r²SCAN gives Al3InSc2N6 (Cm, monoclinic) a m_e* of 0.61 m0.